{"formula": "SrAs2O6(10-11) surface", "sg": "P63/mcm, #193", "case": "outermost layer O, subsurface O and As", "xc": "r2SCAN", "change in distance of the outermost O atoms from the slab midplane on relaxation [Å]": 0.29}
{"formula": "Ga3Sr3N5(010) surface", "sg": "P-1, #2", "case": "outermost layer N, subsurface Sr", "xc": "r2SCAN", "change in distance of the outermost N atoms from the slab midplane on relaxation [Å]": -0.48}
{"formula": "ZrPtGe", "sg": "Pnma", "case": "(210) surface, ending in Ge over Zr", "xc": "r2SCAN", "change in distance of the outermost Ge atoms from the slab midplane on relaxation [Å]": 0.07}
{"formula": "KMnO4", "sg": "Pnma", "case": "(100) surface, ending in O over Mn, 2 O and KO", "xc": "r2SCAN", "change in distance of the outermost O atoms from the slab midplane on relaxation [Å]": 0.06}
{"formula": "ZnZr5Sb3(10-10) surface", "sg": "P63/mcm, #193", "case": "outermost layer Sb, subsurface Zr", "xc": "r2SCAN", "change in distance of the outermost Sb atoms from the slab midplane on relaxation [Å]": 0.10}
{"formula": "Zr2Mg(0001) surface", "sg": "R-3m, #166", "case": "outermost layer a half-occupied layer of Mg, subsurface Zr", "xc": "r2SCAN", "change in distance of the outermost Mg atoms from the slab midplane on relaxation [Å]": -0.32}
{"formula": "Ga2InN3(310) surface", "sg": "Cmc21, #36", "case": "outermost layer InGa2N2, subsurface N", "xc": "r2SCAN", "change in distance of the outermost Ga atoms from the slab midplane on relaxation [Å]": -0.32, "change in distance of the outermost In atoms from the slab midplane on relaxation [Å]": -0.12, "change in distance of the outermost N atoms from the slab midplane on relaxation [Å]": -0.01}
{"formula": "MgB2S4O16(001) surface", "sg": "C2/c, #15", "case": "outermost layer O, subsurface SO", "xc": "r2SCAN", "change in distance of the outermost O atoms from the slab midplane on relaxation [Å]": 0.02}
{"formula": "TeO2(-111) surface", "sg": "P-1, #2", "case": "outermost layer O, subsurface O and TeO2", "xc": "r2SCAN+rVV10", "change in distance of the outermost O atoms from the slab midplane on relaxation [Å]": -0.18}
{"formula": "L21 GaMnNi2(100) surface", "case": "outermost layer a half-occupied layer of MnGa, subsurface 2 Ni", "xc": "r2SCAN", "change in distance of the outermost Mn atoms from the slab midplane on relaxation [Å]": -0.03, "change in distance of the outermost Ga atoms from the slab midplane on relaxation [Å]": -0.16}
{"formula": "BiCuW2O8", "sg": "P-1", "case": "(001) surface, ending in half a plane of Bi over O", "xc": "r2SCAN", "change in distance of the outermost Bi atoms from the slab midplane on relaxation [Å]": -0.34}
{"formula": "Bi2Pb2Te5(10-10) surface", "sg": "P-3m1, #164", "case": "outermost layer Te (out of BiTe2), subsurface BiTe (out of BiTe2) and Pb2Te", "xc": "r2SCAN+rVV10", "change in distance of the outermost Te atoms from the slab midplane on relaxation [Å]": -0.10}
{"formula": "As2Te3O11", "sg": "P-1", "case": "(010) surface, ending in O over Te, half a plane of O and As", "xc": "r2SCAN+rVV10", "change in distance of the outermost O atoms from the slab midplane on relaxation [Å]": -0.15}
{"formula": "AgC6F5(100) surface", "sg": "Cmcm, #63", "case": "outermost layer 2 F, subsurface 2 C", "xc": "r2SCAN+rVV10", "change in distance of the outermost F atoms from the slab midplane on relaxation [Å]": 0.02}
{"formula": "Mn2Ta Laves phase(10-10) surface", "case": "outermost layer a half-occupied layer of Mn, subsurface 2 Mn and 2 Ta", "xc": "r2SCAN", "change in distance of the outermost Mn atoms from the slab midplane on relaxation [Å]": 0.06}
{"formula": "MoTaO4(010) surface", "sg": "Cmmm, #65", "case": "outermost layer O, subsurface TaMoO2", "xc": "r2SCAN+U", "change in distance of the outermost O atoms from the slab midplane on relaxation [Å]": -0.03}